Computed values

compound & symmetry & system & method & remark & result \\
\hline
unsupported (011) nanosheet comprising 8 cationic layers of orthorhombic Pca21-HfO2 & - & polar axis c, in-plane lattice relaxed, with areas as cut, with 1 × (OH⁻ added on the positive face and H⁺ added on the negative face) per 37 Å² cell & r²SCAN on r²SCAN+rVV10 geometries & not checked against measurements; rough, as the bare film leaves this phase & reaction energy ΔE per +/− charge pair deposited on the surfaces of the adsorbate-free slab, with H2O as reactant (negative if downhill) 0.293 eV \\
alpha-Ga2O3 & #167 & Fe_i center, charge +2, 4 unpaired electrons, no free-carrier scattering, averaged over directions & r²SCAN + T-matrix and Boltzmann transport & this method missed its lab check on dopants that give free carriers; the defect's scattering is probably a little low; leaves out scattering by the defect's spin or reorientation & κ_lat(300 K) at a defect concentration of 1×10¹⁷ cm⁻³ 16.3 W/mK; k_L (300 K, defect conc. 1e18 cm⁻³) 16.3 W/mK; lattice thermal conductivity κ_l (300 K, 1e19 defects/cm³) 15.7 W/mK; lattice contribution to the thermal conductivity at 300 K with 1 × 10²⁰ defects per cm³ 12.5 W/mK; lattice thermal conductivity at 300 K for a defect concentration of 1 × 10²¹ cm⁻³ 6.63 W/mK \\